DFT results

## 3R-MoSeS
r²SCAN+rVV10 and r²SCAN results
wavenumber of the most intense Raman band: 298 cm⁻¹
percentage share of the strongest Raman line in the spectrum's area: 67
Raman efficiency (strongest line): 3800 ×10⁻⁹ per cm per sr
summed Raman efficiency ΣS_i (all peaks): 5600 ×10⁻⁹ per cm per sr
average high-frequency dielectric constant ε_∞: 12.59

## MgZn3S4 (space group I-42m)
r2SCAN results
wavenumber of the most intense Raman band: 130 cm⁻¹
percentage share of the strongest Raman line in the spectrum's area: 34
Raman efficiency (strongest line): 19 ×10⁻⁹ per cm per sr
summed Raman efficiency ΣS_i (all peaks): 56 ×10⁻⁹ per cm per sr
average high-frequency dielectric constant ε_∞: 4.95

## Zn2OSe (space group I-42d, No. 122)
r2SCAN results
wavenumber of the most intense Raman band: 190 cm⁻¹
percentage share of the strongest Raman line in the spectrum's area: 57
Raman efficiency (strongest line): 1000 ×10⁻⁹ per cm per sr
summed Raman efficiency ΣS_i (all peaks): 1800 ×10⁻⁹ per cm per sr
average high-frequency dielectric constant ε_∞: 6.06

## KSi2BO6 (space group P212121, No. 19)
r2SCAN results
wavenumber of the most intense Raman band: 393 cm⁻¹
percentage share of the strongest Raman line in the spectrum's area: 36
Raman efficiency (strongest line): 26 ×10⁻⁹ per cm per sr
summed Raman efficiency ΣS_i (all peaks): 71 ×10⁻⁹ per cm per sr
average high-frequency dielectric constant ε_∞: 2.45

## ordered Ba3As0.5P1.5 (space group R3, No. 146)
r²SCAN+rVV10 and r²SCAN results
wavenumber of the most intense Raman band: 82 cm⁻¹
percentage share of the strongest Raman line in the spectrum's area: 44
Raman efficiency (strongest line): 2200 ×10⁻⁹ per cm per sr
summed Raman efficiency ΣS_i (all peaks): 5000 ×10⁻⁹ per cm per sr
average high-frequency dielectric constant ε_∞: 6.65

## Co2TiGa (space group Fm-3m)
r2SCAN results
wavenumber of the most intense Raman band: 232 cm⁻¹

## benitoite-type BaSnSi3O9
r2SCAN results
wavenumber of the most intense Raman band: 526 cm⁻¹
percentage share of the strongest Raman line in the spectrum's area: 27
Raman efficiency (strongest line): 27 ×10⁻⁹ per cm per sr
summed Raman efficiency ΣS_i (all peaks): 100 ×10⁻⁹ per cm per sr
average high-frequency dielectric constant ε_∞: 2.75

## YGaTe3 (space group Ama2, No. 40)
r²SCAN+rVV10 and r²SCAN results
wavenumber of the most intense Raman band: 119 cm⁻¹
percentage share of the strongest Raman line in the spectrum's area: 25
Raman efficiency (strongest line): 5300 ×10⁻⁹ per cm per sr
summed Raman efficiency ΣS_i (all peaks): 21000 ×10⁻⁹ per cm per sr
average high-frequency dielectric constant ε_∞: 7.88

## CdBe4Te5 (space group I-4m2, No. 119)
r²SCAN+rVV10 and r²SCAN results
wavenumber of the most intense Raman band: 438 cm⁻¹
percentage share of the strongest Raman line in the spectrum's area: 23
Raman efficiency (strongest line): 370 ×10⁻⁹ per cm per sr
summed Raman efficiency ΣS_i (all peaks): 1600 ×10⁻⁹ per cm per sr
average high-frequency dielectric constant ε_∞: 7.10

## C15 TiCo2
r2SCAN results
wavenumber of the most intense Raman band: 183 cm⁻¹

## ThPtSn (space group F-43m, No. 216)
r2SCAN results
wavenumber of the most intense Raman band: 108 cm⁻¹
percentage share of the strongest Raman line in the spectrum's area: 99
Raman efficiency (strongest line): 39000 ×10⁻⁹ per cm per sr
summed Raman efficiency ΣS_i (all peaks): 40000 ×10⁻⁹ per cm per sr
average high-frequency dielectric constant ε_∞: 21.94

## In6TeO12 (space group R-3, No. 148)
r2SCAN results
wavenumber of the most intense Raman band: 725 cm⁻¹
percentage share of the strongest Raman line in the spectrum's area: 48
Raman efficiency (strongest line): 240 ×10⁻⁹ per cm per sr
summed Raman efficiency ΣS_i (all peaks): 510 ×10⁻⁹ per cm per sr
average high-frequency dielectric constant ε_∞: 4.32